DFT results

Within r²SCAN with a full core hole, an O atom (neighbours Zn at 1.95 Å (which has 5 O), Zn at 1.98 Å (4 O), Zn at 2.07 Å (5 O), In at 2.24 Å (6 O)) in amorphous InZnO_x (In/Zn = 1/1) (pristine, quenched model 2, 1 eV broadening, energies calibrated against the measured ZnO peak) (remark: such values missed their lab check; a learned potential made the glass) is found to have an oxygen K-edge XAS onset (0.25 Mb cross-section threshold) of 531.94 eV, a centroid energy of the O K-edge absorption spectrum between 528 and 548 eV of 538.30 eV, an energy of the 1st of 2 peaks in the oxygen K-edge X-ray absorption spectrum of 534.5 eV and a hν at the 2nd of 2 O K-edge absorption maxima of 537.0 eV.
An O atom (neighbours Zn at 1.88 Å (which has 4 O), Ga at 1.93 Å (5 O), Zn at 1.93 Å (4 O)) in a-InGaZnO4 model prepared by cooling at 3 K/ps (pristine, quenched model 3, 1 eV broadening, energies calibrated against the measured ZnO peak) was studied in LAK with a full core hole on r²SCAN geometries (remark: such values missed their lab check; a learned potential made the glass), where its oxygen K-edge XAS onset (0.25 Mb cross-section threshold) equals 531.90 eV, its centroid energy of the O K-edge absorption spectrum between 528 and 548 eV equals 539.11 eV, its energy of the 1st of 4 peaks in the oxygen K-edge X-ray absorption spectrum equals 534.0 eV, its hν at the 2nd of 4 O K-edge absorption maxima equals 538.8 eV, its photon energy at the 3rd of 4 O K-edge absorption maxima equals 540.9 eV and its O K-edge XANES peak energy (peak 4 of 4) equals 545.4 eV.
An O atom (neighbours Ga at 1.86 Å (which has 5 O), Zn at 1.96 Å (4 O), In at 2.08 Å (6 O); 2.16 Å from the defect) at an O vacancy (charge +2; the missing O was bonded to 2 In and 1 Ga; nearest metals In at 2.2 Å, In at 2.5 Å, Ga at 3.0 Å, Ga at 3.1 Å and In at 3.3 Å) in amorphous phase of In-Ga-Zn-O with 3:1:2 cation stoichiometry (smeared by 1 eV, energy axis anchored to the peak position measured for ZnO) was studied in LAK with a full core hole on r²SCAN geometries (remark: such values missed their lab check; a learned potential made the glass; includes a lasting rearrangement of the glass), where its oxygen K-edge XAS onset (0.25 Mb cross-section threshold) equals 531.66 eV, its centroid energy of the O K-edge absorption spectrum between 528 and 548 eV equals 538.27 eV, its energy of the 1st of 2 peaks in the oxygen K-edge X-ray absorption spectrum equals 534.5 eV and its hν at the 2nd of 2 O K-edge absorption maxima equals 539.2 eV.
Within LAK with a full core hole on r²SCAN geometries, an O atom (neighbours In at 2.06 Å (which has 5 O), In at 2.09 Å (5 O), In at 2.15 Å (5 O)) in amorphous phase of In-Ga-Zn-O with 3:1:1 cation stoichiometry (pristine, quenched model 1, 1 eV broadening, energies calibrated against the measured ZnO peak) (remark: such values missed their lab check; a learned potential made the glass) is found to have an oxygen K-edge XAS onset (0.25 Mb cross-section threshold) of 531.59 eV, a centroid energy of the O K-edge absorption spectrum between 528 and 548 eV of 538.02 eV, an energy of the 1st of 2 peaks in the oxygen K-edge X-ray absorption spectrum of 535.6 eV and a hν at the 2nd of 2 O K-edge absorption maxima of 540.8 eV.